Within r2SCAN ΔSCF on r2SCAN+rVV10 geometries, a surface Mo atom (bonded to 2 O and 10 Mo, and to S of the adsorbate; 1.1 Å below the adsorbate-free surface's top heavy atom) beside reacted BuSH (split into C4H9S (on Mo) and H (on Mo)) on Mo(110)-(2×1)-O (θ = 1/2, 3-fold hollow sites) (θ = 0.89 nm⁻²) (remark: its lab check passed, but had no case like this; other products may be lower) is found to have a binding energy of the Mo 3d5/2 photoemission line (zero at the Fermi level, calibrated using one measured line) of 228.33 eV, a binding energy offset of the molybdenum 3d5/2 photoemission peak from the substrate's own peak of 0.43 eV, an initial-state part of BE(Mo 3d5/2) − BE(substrate Mo 3d5/2) of 0.54 eV and a Mo 3d5/2 final-state shift vs. the substrate line of -0.11 eV.
Within r2SCAN ΔSCF on r2SCAN+rVV10 geometries, a Mo atom (in C10H24MoN3; bonded to 3 N, and to 2 O of the surface) of the adsorbed product of the step O-H* + Mo(NtBu)2(NMe2)2 → O-Mo(NtBu)2(NMe2)* + HNMe2 on monoclinic HfO2(-111) hydroxylated to 2.3 bridged and 2.3 terminal OH groups/nm² (θ = 0.76 nm⁻²) (remark: its lab check passed, but had no case like this; its calibration, in a metal, may not carry over; the product may have lower forms; functionals disagree widely; less sure for a transition metal in a compound) is found to have an EB(Mo 3d5/2) (adsorbate-free surface E_vac = 0, calibrated to one experimental line) of 235.84 eV.